Simulation summary

PBE+D3 gives the (010) surface of Hg2Zn3SeTe4 (Imm2) (6.5 Å film) (remark: doubtful: it includes the strain energy of another functional's geometry) a surface energy of 0.43 J/m^2.
DFT-PBE gives the (11-20) face of 2H-GaP (film thickness 7.6 Å) a surface energy of 0.64 J/m^2. Experiment gives GaP (zinc-blende, F-43m) a surface energy of 1.9 J/m² ((110) face).
DFT-PBEsol gives the (11-20) face of hexagonal MoP (film thickness 9.7 Å) (remark: doubtful: it includes the strain energy of another functional's geometry) a surface energy of 2.72 J/m^2.
DFT-PBE gives the (100) face of Al4BSb5 (Imm2) (film thickness 8.4 Å) (remark: doubtful: it includes the strain energy of another functional's geometry) a surface energy of 0.53 J/m^2.
MACE-MPA-0 (machine-learned potential) predicts that the (100) face of MgSiO3 (C2/m) (film thickness 15.5 Å) has a surface energy of 0.86 J/m^2.
SevenNet-l3i5 (machine-learned potential) predicts that the (0001) surface of Ni3S2 (R32) (9.5 Å film) has a surface energy of 0.93 J/m^2.
DFT-PBE gives the (11-20) face of ScZnAlO4 (R3m) (film thickness 8.0 Å) (remark: doubtful: it includes the strain energy of another functional's geometry) a surface energy of 1.24 J/m^2.
DFT-PBE gives the (110) face of CoNiAl2 (P4/mmm) (film thickness 8.2 Å) a surface energy of 1.76 J/m^2.